- MgAl2Zr7N11 (Cm): r²SCAN width of the hyperbolic range of photon energy 0.27 eV, chroma C* 9, lightness L* 50, redness a* -2, yellowness b* -8, least plasma energy over polarisations 0.12 eV
- Li14Mg4Cd2ZnSi7Te28 (I-4): r²SCAN density 4.10 g/cm³, energy above competing phases 2 meV/atom, cohesive energy 3.00 eV/atom
- Li3Zr2TiRh3Sn2Ge (I-4m2): DD-r2SCANH with spin-orbit coupling calculated band gap 1.6 eV
- GdMnCu4 (Cmmm): r²SCAN bulk modulus 107 GPa
- Bi4MnS7 (P-3m1): HSE calculated least direct gap 1.39 eV
- LaCuO2 (P63/mmc), temperature: 300, grain: 1000: r²SCAN lattice thermal conductivity in its best direction at 300 K by the Boltzmann equation in r2SCAN 15.80 W/(m K), mean lattice thermal conductivity with one isotope of each element at 300 K by the Boltzmann equation in r2SCAN 13.52 W/(m K), share of the heat-carrying phonons' scattering that is by four-phonon collisions at 300 K by the Boltzmann equation in r2SCAN 15.2 %, free path beyond which half of the heat is carried at 300 K by the Boltzmann equation in r2SCAN 116.3 nm, lattice thermal conductivity along a at 300 K by the Boltzmann equation in r2SCAN 12.30 W/(m K), lattice thermal conductivity along b at 300 K by the Boltzmann equation in r2SCAN 12.30 W/(m K)
- Sc6Ti2N7 (Fm-3m): r²SCAN density 4.44 g/cm³, energy above competing phases 98 meV/atom, cohesive energy 6.40 eV/atom, states at Fermi level 0.22 per eV per atom
- Ti2Nb3Cd5 (Amm2): r²SCAN energy of formation 0.0 eV/atom
- NiBeAs (F-43m), spin-orbit: if heavy: r²SCAN resistivity at 300 K of a square wire 8 nm wide in r2SCAN, with any correction for spin-orbit coupling 27.6 μΩ cm
- BaZnOS (P63mc): TASK calculated excess of the least direct gap over the band gap in TASK 0.00 eV
- CaFeSn(PO4)3 (R3c): r2SCAN+U calculated least direct gap 2.90 eV, calculated band gap with spin-orbit coupling 2.90 eV
- In2GeSe (I-42d): r2SCAN+rVV10 net moment 0.0 μB/atom
- SrMgSn2O6 (R3): r²SCAN volume 13 Å³/atom
- YZr2N3 (P-3m1): r²SCAN volume 13 Å³/atom
- CsTmCoS3 (Cmcm), (010) surface: r2SCAN+rVV10 (remark: 4f levels left out) ionization energy 2.5 eV
- AuAlGeTe4 (I-4), temperature: 300: r2SCAN+rVV10 lattice thermal conductivity in its best direction at 300 K by the Boltzmann equation in r2SCAN 1.38 W/(m K), mean lattice thermal conductivity with one isotope of each element at 300 K by the Boltzmann equation in r2SCAN 1.35 W/(m K), share of the heat-carrying phonons' scattering that is by four-phonon collisions at 300 K by the Boltzmann equation in r2SCAN 14.8 %, free path beyond which half of the heat is carried at 300 K by the Boltzmann equation in r2SCAN 55.4 nm, lattice thermal conductivity along a at 300 K by the Boltzmann equation in r2SCAN 1.38 W/(m K), lattice thermal conductivity along b at 300 K by the Boltzmann equation in r2SCAN 1.38 W/(m K)
- monazite-type CaSO4: r2SCAN+rVV10 shear modulus 41 GPa, Young's modulus 106 GPa; vs experiment: CaSO4 (anhydrite, Cmcm): shear modulus 29.1 GPa, Young's modulus 87 GPa
- Ga3AsS3 (P63mc), (10-10) surface: r2SCAN+rVV10 ionization energy 6.2 eV
- MgIn4ON4 (Cmc21): Meep, on r2SCAN+rVV10 with the gap of HSE06 wire-grid extinction ratio at 193 nm 52.4 dB, wire-grid transmittance at 193 nm 28 %
- YBi2Se4 (R-3m), start: r²SCAN: G0W0 from r2SCAN lifetime of electrons at 2 eV by G0W0 1.8 fs, inelastic mean free path of electrons at 2 eV by G0W0 0.6 nm, lifetime of holes at 2 eV by G0W0 11.0 fs, inelastic mean free path of holes at 2 eV by G0W0 2.9 nm, inelastic mean free path of electrons at 5 eV by G0W0 0.8 nm
- TlSn2Br5 (Pna21): r2SCAN+rVV10 shear modulus 7 GPa, Young's modulus 19 GPa
- KV6S8 (P-3): r²SCAN largest atomic moment 1.85 μB, magnetisation 0.00 T, lead of parallel spins over the best other order -158.9 meV per magnetic atom
- CaY3O2N2 (C2/m): r²SCAN density 5.35 g/cm³, cohesive energy 6.29 eV/atom, states at Fermi level 0.163 per eV per atom
- Ba2InO (Cmcm): r2SCAN+rVV10 density 5.86 g/cm³, energy above competing phases 96 meV/atom, cohesive energy 4.10 eV/atom, states at Fermi level 0.31 per eV per atom
- Ca3InTe4 (Pm-3m): r²SCAN shear modulus 22 GPa, Young's modulus 57 GPa
- Sr2Zr7O16 (R-3): r²SCAN energy of formation -3.7 eV/atom
- InSnSe3 (R-3): r2SCAN+rVV10 volume 27 Å³/atom
- SnGeTe2 (R3m): r²SCAN bulk modulus 30 GPa
- Cs2CdTiMo4O16 (P-1): r²SCAN density 3.78 g/cm³, energy above competing phases 12 meV/atom, cohesive energy 5.41 eV/atom
- Cu6TaNbTe8 (F-43m), temperature: 900, bands: hse06, carriers: electrons, doping: 19: AMSET without the carriers' screening of phonons (r2SCAN's bands fitted to HSE06's, with spin-orbit coupling) mobility of electrons at 900 K by AMSET 19 cm²/(V s), mobility of electrons at 900 K by AMSET along the second-best axis 19 cm²/(V s), share of polar phonons in the pure crystal's scattering of electrons at 900 K 79 %, rate at which polar phonons scatter electrons in the pure crystal at 900 K 41.4 per ps, mobility with 10¹⁹ electrons per cm³ at 900 K by AMSET 11 cm²/(V s), conductivity with 10¹⁹ electrons per cm³ at 900 K by AMSET 18 S/cm
- Sc3O4 (Pm-3m): r²SCAN width of the clear window above the lowest plasmon 0.33 eV, width of the hyperbolic range of photon energy 0.00 eV, chroma C* 58, lightness L* 37, redness a* 53, yellowness b* 22
- MgZn2N2 (P-3m1): strained cells' stresses (r2SCAN) longitudinal modulus, as AMSET was given it 232 GPa